Calculated properties

* In2Al3As5 (Imm2, no. 44), (100) facet, 6.2 Å film: MS2 (remark: doubtful: it includes the strain energy of another functional's geometry) surface energy 0.78 J/m²
* PbSnTe2 (P4/mmm, no. 123), (110) facet, 9.7 Å film: PW91 (remark: doubtful: it includes the strain energy of another functional's geometry) surface energy 0.14 J/m²
* InCu3O2 (R-3m, no. 166), (0001) facet, 9.8 Å film: SevenNet-l3i5 (machine-learned potential) surface energy 0.19 J/m²
* GeSiO4 (Cmmm), (010) surface, 12.4 Å film: DFT (LDA) (remark: doubtful: it includes the strain energy of another functional's geometry) surface energy 1.34 J/m²
* TiNbO4 (I-4m2), (100) surface, 3.9 Å film: DFT (PBE) (remark: doubtful: it includes the strain energy of another functional's geometry) surface energy 0.50 J/m²
* Pt (Fm-3m, no. 225), (110) facet, 20.8 Å film: MACE-MPA-0 (machine-learned potential) surface energy 2.07 J/m²; vs experiment: Pt (Fm-3m): mean surface energy = 2.28 J/m² (polycrystal)
* W3Mo (Cmmm, no. 65), (010) facet, 8.9 Å film: WC (remark: doubtful: it includes the strain energy of another functional's geometry) surface energy 3.48 J/m²
* PtAu (P-6m2), (11-20) surface, 8.3 Å film: EAM (force field) surface energy 1.57 J/m²
* InBAs2 (P3m1, no. 156), (11-20) facet, 7.5 Å film: DFT (PBE) (remark: doubtful: it includes the strain energy of another functional's geometry) surface energy -0.06 J/m²
* ZrTiSi2 (Pmc21), (010) surface, 5.1 Å film: DFT (PBE) (remark: doubtful: it includes the strain energy of another functional's geometry) surface energy 2.24 J/m²
* NaH (Fm-3m, no. 225), (110) facet, 6.8 Å film: DFT (PBE) surface energy 0.46 J/m²
* hcp In (P63/mmc), (0001) surface, 7.9 Å film: PET-OMat-S (machine-learned potential) surface energy 0.21 J/m²; vs experiment: In (I4/mmm): mean surface energy = 0.6 J/m²